compound & case & method & remark & result \\
\hline
Al$_{2}$SiO$_{5}$ in the amorphous state & one Kr atom, at one cell's bottleneck, in a ring of 3 Al, 4 Si and 7 O atoms, centred 0.95 Å from the nearest atom of the undisturbed glass, closest contact Kr to Al 2.56 Å & rev-vdW-DF2 on r2SCAN+rVV10 geometries & not checked against measurements; a learned potential made the glass; bonds of the glass change & overall permeation barrier along the optimal minimum-energy path (MEP) through the glass, referenced to the isolated gas species 3.65 eV; E$_{a}$ for diffusion (highest transition state on the easiest route through the glass vs. the most stable site) 3.77 eV \\
Nb$_{2}$O$_{5}$ in the amorphous state & one H2O molecule, in the limiting constriction of one cell, whose centre lies 2.38 Å from the nearest atom of the undistorted network, shortest contact 1.65 Å for H···O & rev-vdW-DF2 on r2SCAN+rVV10 geometries & not checked against measurements; a learned potential made the glass; bonds of the glass change; for the intact gas, which may also react with the glass; a lower path may be missing & overall permeation barrier along the optimal minimum-energy path (MEP) through the glass, referenced to the isolated gas species -0.29 eV; E$_{a}$ for diffusion (highest transition state on the easiest route through the glass vs. the most stable site) 1.09 eV \\
SiOₓ glass (x = 1.75, simulated as Si$_{40}$O$_{70}$) & one N2 molecule, at one cell's bottleneck, in a ring of 8 Si and 8 O atoms, centred 2.34 Å from the nearest atom of the undisturbed glass, closest contact N to O 2.64 Å & PBE0-D3(BJ) on r2SCAN+rVV10 geometries & not checked against measurements; the glass is a bond-switching model & overall permeation barrier along the optimal minimum-energy path (MEP) through the glass, referenced to the isolated gas species 0.34 eV; E$_{a}$ for diffusion (highest transition state on the easiest route through the glass vs. the most stable site) 0.66 eV \\
amorphous LaAlO3 & one N2 molecule, at one cell's bottleneck, centred 1.44 Å from the nearest atom of the undisturbed glass, closest contact N to O 2.56 Å & r2SCAN on r2SCAN+rVV10 geometries & not checked against measurements; a learned potential made the glass; bonds of the glass change; what the saddle joins is unconfirmed; the barrier is only a lower bound for its path; a lower path may be missing; the top is approximate, as no saddle converged & overall permeation barrier along the optimal minimum-energy path (MEP) through the glass, referenced to the isolated gas species 3.10 eV \\
amorphous SnO2 & one H2 molecule, at one cell's bottleneck, in a ring of 4 Sn and 4 O atoms, centred 1.6 Å from the nearest atom of the undisturbed glass, closest contact H to O 1.79 Å & r2SCAN on r2SCAN+rVV10 geometries & not checked against measurements; a learned potential made the glass; for the intact gas, which may also react with the glass & overall permeation barrier along the optimal minimum-energy path (MEP) through the glass, referenced to the isolated gas species 3.12 eV; E$_{a}$ for diffusion (highest transition state on the easiest route through the glass vs. the most stable site) 3.14 eV \\
GeS$_{2}$ in the amorphous state & one HF molecule, in the limiting constriction of one cell, whose centre lies 2.37 Å from the nearest atom of the undistorted network, shortest contact 2.02 Å for H···S & rev-vdW-DF2 on r2SCAN+rVV10 geometries & not checked against measurements; a learned potential made the glass & overall permeation barrier along the optimal minimum-energy path (MEP) through the glass, referenced to the isolated gas species -0.02 eV; E$_{a}$ for diffusion (highest transition state on the easiest route through the glass vs. the most stable site) 0.41 eV \\
As$_{2}$Se$_{3}$ in the amorphous state & one CO molecule, in the limiting constriction of one cell, whose centre lies 2.24 Å from the nearest atom of the undistorted network, shortest contact 2.77 Å for C···As & r2SCAN on r2SCAN+rVV10 geometries & not checked against measurements; a learned potential made the glass; one of the path's saddles is unconfirmed, so the barrier may be too low; a lower path may be missing & overall permeation barrier along the optimal minimum-energy path (MEP) through the glass, referenced to the isolated gas species 1.14 eV; E$_{a}$ for diffusion (highest transition state on the easiest route through the glass vs. the most stable site) 1.05 eV \\
In$_{2}$O$_{3}$ in the amorphous state & one He atom, at one cell's bottleneck, in a ring of 3 In and 3 O atoms, centred 1.84 Å from the nearest atom of the undisturbed glass, closest contact He to O 1.99 Å & PBE0-D3(BJ) on r2SCAN+rVV10 geometries & not checked against measurements; a learned potential made the glass; bonds of the glass change & overall permeation barrier along the optimal minimum-energy path (MEP) through the glass, referenced to the isolated gas species 1.95 eV; E$_{a}$ for diffusion (highest transition state on the easiest route through the glass vs. the most stable site) 1.50 eV \\